CaPb₂PtO₆ (Cmmm) was studied in DFT-r2SCAN, where its optical absorption per unit volume of a small spherical particle in water between 400 and 700 nm equals 13 μm²/μm³ and its optical absorption per unit volume of a small spherical particle in water between 700 and 1350 nm equals 6.7 μm²/μm³.

RhPdB (Fdd2) was studied in DFT-r2SCAN, where its optical absorption per unit volume of a small spherical particle in water between 400 and 700 nm equals 17 μm²/μm³ and its optical absorption per unit volume of a small spherical particle in water between 700 and 1350 nm equals 5.2 μm²/μm³.

Within DFT-r2SCAN, ScNi₄Al₈ (I4/mmm) is found to have an optical absorption per unit volume of a small spherical particle in water between 400 and 700 nm of 14 μm²/μm³ and an optical absorption per unit volume of a small spherical particle in water between 700 and 1350 nm of 5.6 μm²/μm³.

CuGaAl₂ (P4/mmm) was studied in DFT-r2SCAN, where its optical absorption per unit volume of a small spherical particle in water between 400 and 700 nm equals 4.9 μm²/μm³ and its optical absorption per unit volume of a small spherical particle in water between 700 and 1350 nm equals 1.5 μm²/μm³.

Within DFT-r2SCAN, Ru₅Rh₃ (Pmm2) is found to have an optical absorption per unit volume of a small spherical particle in water between 400 and 700 nm of 5.8 μm²/μm³ and an optical absorption per unit volume of a small spherical particle in water between 700 and 1350 nm of 2.3 μm²/μm³.

Within DFT-r2SCAN, V₂ZnAl (P4/mmm) is found to have an optical absorption per unit volume of a small spherical particle in water between 400 and 700 nm of 9.6 μm²/μm³ and an optical absorption per unit volume of a small spherical particle in water between 700 and 1350 nm of 2.9 μm²/μm³.

MgIn₃Sn₄ (P4/mmm) was studied in DFT-r2SCAN, where its optical absorption per unit volume of a small spherical particle in water between 400 and 700 nm equals 4.8 μm²/μm³ and its optical absorption per unit volume of a small spherical particle in water between 700 and 1350 nm equals 1.4 μm²/μm³.

Within r²SCAN+rVV10, AuBi2As (R-3m) is found to have an optical absorption per unit volume of a small spherical particle in water between 400 and 700 nm of 4.9 μm²/μm³ and an optical absorption per unit volume of a small spherical particle in water between 700 and 1350 nm of 1.2 μm²/μm³.

Within DFT-r2SCAN, HfCuSiAs (P4/nmm) is found to have an optical absorption per unit volume of a small spherical particle in water between 400 and 700 nm of 11 μm²/μm³ and an optical absorption per unit volume of a small spherical particle in water between 700 and 1350 nm of 5.4 μm²/μm³.

Within DFT-r2SCAN, TiTa₂Si₆ (C222) is found to have an optical absorption per unit volume of a small spherical particle in water between 400 and 700 nm of 7.9 μm²/μm³ and an optical absorption per unit volume of a small spherical particle in water between 700 and 1350 nm of 5.1 μm²/μm³.

LaAg₁₂ (I4/mmm) was studied in DFT-r2SCAN, where its optical absorption per unit volume of a small spherical particle in water between 400 and 700 nm equals 34 μm²/μm³ and its optical absorption per unit volume of a small spherical particle in water between 700 and 1350 nm equals 2.6 μm²/μm³.

Ti₂In (I4/mmm) was studied in DFT-r2SCAN, where its optical absorption per unit volume of a small spherical particle in water between 400 and 700 nm equals 14 μm²/μm³ and its optical absorption per unit volume of a small spherical particle in water between 700 and 1350 nm equals 4.9 μm²/μm³.

Within r²SCAN+rVV10, TiW₂Se₂S₄ (P3m1) is found to have an optical absorption per unit volume of a small spherical particle in water between 400 and 700 nm of 4.3 μm²/μm³ and an optical absorption per unit volume of a small spherical particle in water between 700 and 1350 nm of 2.3 μm²/μm³.

Within DFT-r2SCAN, Ca₅Al₂ (R3̄m) is found to have an optical absorption per unit volume of a small spherical particle in water between 400 and 700 nm of 31 μm²/μm³ and an optical absorption per unit volume of a small spherical particle in water between 700 and 1350 nm of 5.9 μm²/μm³.

La6Zn5Bi (Cmmm) was studied in DFT-r2SCAN, where its optical absorption per unit volume of a small spherical particle in water between 400 and 700 nm equals 20 μm²/μm³ and its optical absorption per unit volume of a small spherical particle in water between 700 and 1350 nm equals 4.3 μm²/μm³.

Within DFT-r2SCAN, Sc₂AlSi₂ (C2/m) is found to have an optical absorption per unit volume of a small spherical particle in water between 400 and 700 nm of 13 μm²/μm³ and an optical absorption per unit volume of a small spherical particle in water between 700 and 1350 nm of 4.9 μm²/μm³.

Within DFT-r2SCAN, YbNiIr (Imma) is found to have an optical absorption per unit volume of a small spherical particle in water between 400 and 700 nm of 17 μm²/μm³ and an optical absorption per unit volume of a small spherical particle in water between 700 and 1350 nm of 3.7 μm²/μm³.

Within DFT-r2SCAN, Mg3Hf2TaN6 (C2/m) is found to have an optical absorption per unit volume of a small spherical particle in water between 400 and 700 nm of 1.1 μm²/μm³ and an optical absorption per unit volume of a small spherical particle in water between 700 and 1350 nm of 18 μm²/μm³.

Within r²SCAN+rVV10, BaRhAuBi₂ (P2₁/m) is found to have an optical absorption per unit volume of a small spherical particle in water between 400 and 700 nm of 23 μm²/μm³ and an optical absorption per unit volume of a small spherical particle in water between 700 and 1350 nm of 7.3 μm²/μm³.

Within DFT-r2SCAN, YRhGa₅ (P4/mmm) is found to have an optical absorption per unit volume of a small spherical particle in water between 400 and 700 nm of 13 μm²/μm³ and an optical absorption per unit volume of a small spherical particle in water between 700 and 1350 nm of 5.2 μm²/μm³.

Within DFT-r2SCAN, Cu₄Au₅Ga (P4/mmm) is found to have an optical absorption per unit volume of a small spherical particle in water between 400 and 700 nm of 26 μm²/μm³ and an optical absorption per unit volume of a small spherical particle in water between 700 and 1350 nm of 1.3 μm²/μm³.

Within DFT-r2SCAN, HfTaAl₂ (P4/mmm) is found to have an optical absorption per unit volume of a small spherical particle in water between 400 and 700 nm of 17 μm²/μm³ and an optical absorption per unit volume of a small spherical particle in water between 700 and 1350 nm of 5.3 μm²/μm³.

Within DFT-r2SCAN, Nb14MoAl (P4/mmm) is found to have an optical absorption per unit volume of a small spherical particle in water between 400 and 700 nm of 13 μm²/μm³ and an optical absorption per unit volume of a small spherical particle in water between 700 and 1350 nm of 3.1 μm²/μm³.

Within DFT-r2SCAN, double perovskite Ba₂YIrO₆ is found to have an optical absorption per unit volume of a small spherical particle in water between 400 and 700 nm of 9.4 μm²/μm³ and an optical absorption per unit volume of a small spherical particle in water between 700 and 1350 nm of 1.1 μm²/μm³.

PdZr₆N₄ (Cmcm) was studied in DFT-r2SCAN, where its optical absorption per unit volume of a small spherical particle in water between 400 and 700 nm equals 23 μm²/μm³ and its optical absorption per unit volume of a small spherical particle in water between 700 and 1350 nm equals 4.7 μm²/μm³.

Within DFT-r2SCAN, MoCrMn (Imma) is found to have an optical absorption per unit volume of a small spherical particle in water between 400 and 700 nm of 8.1 μm²/μm³ and an optical absorption per unit volume of a small spherical particle in water between 700 and 1350 nm of 3.1 μm²/μm³.

Pd₇GeAs₂ (I4/mmm) was studied in DFT-r2SCAN, where its optical absorption per unit volume of a small spherical particle in water between 400 and 700 nm equals 18 μm²/μm³ and its optical absorption per unit volume of a small spherical particle in water between 700 and 1350 nm equals 4.3 μm²/μm³.

Within DFT-r2SCAN, NiPd₂Cu (P4/mmm) is found to have an optical absorption per unit volume of a small spherical particle in water between 400 and 700 nm of 17 μm²/μm³ and an optical absorption per unit volume of a small spherical particle in water between 700 and 1350 nm of 3.8 μm²/μm³.

Within DFT-r2SCAN, CoPd3Pt4 (I4/mmm) is found to have an optical absorption per unit volume of a small spherical particle in water between 400 and 700 nm of 12 μm²/μm³ and an optical absorption per unit volume of a small spherical particle in water between 700 and 1350 nm of 2.5 μm²/μm³.

Within DFT-r2SCAN, Ti3Co2Zn (P4/mmm) is found to have an optical absorption per unit volume of a small spherical particle in water between 400 and 700 nm of 9.8 μm²/μm³ and an optical absorption per unit volume of a small spherical particle in water between 700 and 1350 nm of 5.5 μm²/μm³.

Within r²SCAN+rVV10, Ca₂GaBiP (P2₁/m) is found to have an optical absorption per unit volume of a small spherical particle in water between 400 and 700 nm of 10 μm²/μm³ and an optical absorption per unit volume of a small spherical particle in water between 700 and 1350 nm of 3.6 μm²/μm³.

HfPd (Cmcm) was studied in DFT-r2SCAN, where its optical absorption per unit volume of a small spherical particle in water between 400 and 700 nm equals 19 μm²/μm³ and its optical absorption per unit volume of a small spherical particle in water between 700 and 1350 nm equals 4.7 μm²/μm³.